Computed values

## NiFe (space group R-3m)
DFT (PBE) results
remark: doubtful: it includes the strain energy of another functional's geometry
energy relative to the CsCl type structure: -77.06 meV/atom

## RuNb (space group R-3m, no. 166)
r2SCAN meta-GGA results
remark: doubtful: it includes the strain energy of another functional's geometry
energy relative to the CsCl type structure: 252.0 meV/atom

## FePt (space group R-3m)
AM05 results
remark: doubtful: it includes the strain energy of another functional's geometry
energy relative to the CsCl type structure: -81.77 meV/atom

## gallium bismuthide (space group P6_3/mmc, no. 194)
r2SCAN meta-GGA results
remark: doubtful: it includes the strain energy of another functional's geometry
energy relative to the CsCl type structure: -68.70 meV/atom

## MnPd (space group R-3m)
SevenNet-l3i5 (machine-learned potential) results
remark: not the ground state
energy relative to the CsCl type structure: 253.6 meV/atom

## ZnTi (space group P-6m2, no. 187)
MACE-MPA-0 (machine-learned potential) results
energy relative to the CsCl type structure: 186.9 meV/atom

## MoW (space group R-3m, no. 166)
TPSS results
remark: doubtful: it includes the strain energy of another functional's geometry
energy relative to the CsCl type structure: 427.0 meV/atom

## L10 CoPt (space group P4/mmm)
MACE-MPA-0 (machine-learned potential) results
energy relative to the CsCl type structure: -169.4 meV/atom

## BiTl (space group R-3m, no. 166)
DFT (PBE) results
remark: doubtful: it includes the strain energy of another functional's geometry
energy relative to the CsCl type structure: -52.08 meV/atom

## rock-salt thallium iodide
r2SCAN meta-GGA results
remark: doubtful: it includes the strain energy of another functional's geometry
energy relative to the CsCl type structure: -20.65 meV/atom

## PtTi (space group R-3m, no. 166)
PET-OMAD-S (machine-learned potential) results
energy relative to the CsCl type structure: 149.5 meV/atom

## FeCo (space group R-3m, no. 166)
PET-OMat-S (machine-learned potential) results
energy relative to the CsCl type structure: 115.7 meV/atom

## NiZn (space group R-3m), started as C2/m
r2SCAN meta-GGA results
remark: doubtful: it includes the strain energy of another functional's geometry
energy relative to the CsCl type structure: 118.0 meV/atom